Calculated properties

Crystal; Symmetry; Method; Remark; ω_max(Γ) [1/cm]
Hg2SSe; Pmn21; Stillinger-Weber (force field); without LO-TO splitting; 342
tetragonal K2TeI4; I4/mmm; PBEsol; without LO-TO splitting; 138